Computed values

When N diffusion along the Σ11 (113)[1-10] symmetric tilt grain boundary in fcc Rh is calculated with r2SCAN (remark: this method missed its lab check), the segregation energy from the energetically most favorable site in bulk rhodium (negative if exothermic) is -0.52 eV.